{"formula": "hafnium(IV) carbide", "sg": "Fm3̄m", "case": "under uniaxial tension along [100], all other stress components relaxed", "xc": "r²SCAN", "minimum phonon frequency over q-points commensurate with a small supercell at a tensile strain of 5% (excluding acoustic modes at Γ, imaginary given as negative) [THz]": 3.16, "minimum phonon frequency over q-points commensurate with a small supercell at a tensile strain of 7.5% (excluding acoustic modes at Γ, imaginary given as negative) [THz]": 1.78}
{"formula": "SiH₃N(CH₃)₂(ads) → SiH₂N(CH₃)₂(ads) + H(ads) on NbSi₂(101̄2) (Si termination, I precoverage 5.2 nm⁻²)", "case": "cell cross-section 1.53 nm^2", "xc": "harmonic transition-state theory on rev-vdW-DF2", "remark": "this method missed its lab check on clean surfaces' barriers; an adsorbed state may be short-lived; the surface itself rearranges; the layer rearranges into a higher form than its reference, and a lower one may exist; no saddle, as the path falls straight to the products; may be too fast, as any rise to the separated fragments isn't counted", "decadic logarithm of the forward rate coefficient in s⁻¹ at 200 °C": 11.6, "decadic logarithm of the forward rate coefficient in s⁻¹ at 300 °C": 11.9, "decadic logarithm of the forward rate coefficient in s⁻¹ at 400 °C": 12.0}
{"formula": "H transfer from adsorbed CH₃CH₂I to the surface, leaving adsorbed CH₂CH₂I, on Ru(0001) already bearing 1.9 MeCp ligands per square nanometer", "case": "cell cross-section 1.59 nm^2", "xc": "rev-vdW-DF2", "remark": "the saddle is mainly another motion than the bond's breaking; further bonds break past the saddle", "d(C–H) at the transition state for the bond being cleaved [Å]": 1.15, "imaginary frequency of the transition state (magnitude, rigid slab) [cm^-1]": 75, "net QTAIM charge on the adsorbate in the transition state [e]": -0.11, "ZPVE correction to the forward barrier height [eV]": -0.08}
{"formula": "fluorinated bixbyite Y₂O₃(111) (3.1 bridging F/nm²) after adsorption of 3.1 HF/nm²", "case": "1.94 nm^2 surface supercell", "xc": "r2SCAN+rVV10", "remark": "a rebuilt layer, which a real surface needn't reach", "pre-modification mean Bader charge of surface O that becomes bonded to 1 added H [e]": -1.46, "mean net atomic charge (Bader) after modification, surface O with 1 added H neighbors [e]": -1.35, "mean O–Y back-bond length before modification, for back bonds that stay intact, surface O bonded to 1 of the added H [Å]": 2.214, "mean O–Y back-bond length after modification, intact back bonds of surface O bonded to 1 added H [Å]": 2.502}